orthorhombic Al$_2$InMgSr [Imm2, #44]
functional: r²SCAN
calculated band gap: 0.00 eV

C24H23NO5S [P1]
functional: r²SCAN+rVV10
NN H–O separation: 0.98 Å
NN H–N separation: 1.02 Å
NN C–H separation: 1.08 Å
NN C–O separation: 1.21 Å
nearest-neighbour spacing d(C–C): 1.37 Å
NN C–S separation: 1.71 Å

RhPt5 [C2/m]
functional: r²SCAN
principal EFG component V$_{zz}$ at the Rh site: 1.04 ×10²¹ V/m²
quadrupole asymmetry parameter for rhodium: 0.67

K3Tl3SnBr8 [R-3m]
functional: r²SCAN+rVV10
principal EFG component V$_{zz}$ at the Sn site: 0.185 ×10²¹ V/m²
quadrupole asymmetry parameter for tin: 0.00

tetragonal InRh$_5$Hf$_4$ [P4/mmm, #123]
functional: r²SCAN
color coordinate L*: 69
a* (CIELAB colour): 4
CIELAB b* (+ yellow, − blue): 2
chroma C*: 4

tetragonal Ru$_5$VZr$_4$ [P4/mmm, #123]
functional: r²SCAN
atomic volume: 16.6 Å³/atom

rhombohedral NbBS [R-3m, #166]
functional: r²SCAN+rVV10
electronic DOS at the Fermi energy: 0.19 per eV per atom

tetragonal FeCuLuBaO$_5$ [P4mm, #99]
functional: r²SCAN+U
dE_g/dP: 5.4 meV/GPa
calculated band gap volume deformation potential: -0.53 eV
d ln μ/d ln V of the magnetic moment μ: 0.12
incompressibility K: 98.8 GPa